Calculated properties

CaMg4SnBi2 [P63/mmc] was studied in r2SCAN's bands fitted to HSE06's (with spin-orbit coupling), where its band gap of the bands used, in HSE06 with spin-orbit coupling equals 0.35 eV.
PbThTe3 [No. 70] (temperature: 600, bands: hse06, carriers: holes, doping: 19) was studied in r2SCAN's bands fitted to HSE06's (with spin-orbit coupling), where its band gap of the bands used, in HSE06 with spin-orbit coupling equals 1.81 eV.
ZnNiO3 [No. 148] (temperature: 600, bands: hse06, carriers: electrons, doping: 21) was studied in r2SCAN's bands fitted to HSE06's (with spin-orbit coupling), where its band gap of the bands used, in HSE06 with spin-orbit coupling equals 2.58 eV.
ordered InAs0.5P0.5 [No. 115] was studied in r2SCAN's bands fitted to HSE06's (with spin-orbit coupling), where its band gap of the bands used, in HSE06 with spin-orbit coupling equals 0.81 eV.